Li2PbNP [P4/mmm] | PET-OMat-S (machine-learned potential) | lowest optical phonon at the zone centre (negative if imaginary) -77.51 cm⁻¹